Computed values

amorphous Ge39Te33Se28 by r2SCAN+rVV10 (remark: a learned potential made the glass; this method failed its lab check; its conductivities tend to be low) => 600 K thermal conductivity by the Allen-Feldman (AF) method 0.145 W/(m K)
a-Sn25.7Zr7.7O66.7 by r2SCAN+rVV10 (remark: a learned potential made the glass; this method failed its lab check; its conductivities tend to be low) => 100 K thermal conductivity by the Allen-Feldman (AF) method 0.445 W/(m K), 150 K thermal conductivity by the Allen-Feldman (AF) method 0.607 W/(m K), 200 K thermal conductivity by the Allen-Feldman (AF) method 0.724 W/(m K), 250 K thermal conductivity by the Allen-Feldman (AF) method 0.807 W/(m K), 400 K thermal conductivity by the Allen-Feldman (AF) method 0.938 W/(m K), 500 K thermal conductivity by the Allen-Feldman (AF) method 0.979 W/(m K)
amorphous indium-silver-arsenic-selenium (17 at.% In, 5 at.% Ag, 21 at.% As and 57 at.% Se) by r2SCAN+rVV10 (remark: a learned potential made the glass; this method failed its lab check; its conductivities tend to be low) => 600 K thermal conductivity by the Allen-Feldman (AF) method 0.182 W/(m K)
amorphous gallium-tellurium-selenium (13 at.% Ga, 69 at.% Te and 18 at.% Se) by r2SCAN+rVV10 (remark: a learned potential made the glass; this method failed its lab check; its conductivities tend to be low) => 100 K thermal conductivity by the Allen-Feldman (AF) method 0.131 W/(m K), 150 K thermal conductivity by the Allen-Feldman (AF) method 0.136 W/(m K), 200 K thermal conductivity by the Allen-Feldman (AF) method 0.138 W/(m K), 250 K thermal conductivity by the Allen-Feldman (AF) method 0.139 W/(m K), 400 K thermal conductivity by the Allen-Feldman (AF) method 0.140 W/(m K), 500 K thermal conductivity by the Allen-Feldman (AF) method 0.140 W/(m K)